We ran Boltzmann equation in the hybrid HSE06 on MgCdSi2As4 (I-4) and found that its off-diagonal share of the lattice thermal conductivity at room temperature in an HSE06 BTE calculation is 1.00 %, its lattice thermal conductivity anisotropy ratio κ<sub>max</sub>/κ<sub>min</sub> at room temperature (BTE, HSE06) is 1.12, its smallest eigenvalue of κ<sub>lat</sub> (HSE06, phonon BTE, T = 300 K) is 9.68 W/(m·K), its HSE06-BTE average phonon linewidth normalized by frequency at room temperature is 0.70 % and its κ<sub>l</sub>,avg (HSE06, T = 300 K) is 10.5 W/(m·K).

When ZnCu<sub>2</sub>SiSe<sub>2</sub>S<sub>2</sub> (C2) is calculated with r2SCAN, the r2SCAN electron-phonon coupling constant λ at a doping of 0.05 holes per atom is 0.215, the r2SCAN ω<sub>ln</sub> for hole doping of 0.05 per atom is 16.1 meV, the T<sub>c</sub> (anisotropic, r2SCAN, 0.05 holes/atom) is 0.0 K and the r2SCAN superconducting transition temperature at a doping of 0.05 holes per atom is 0.0 K.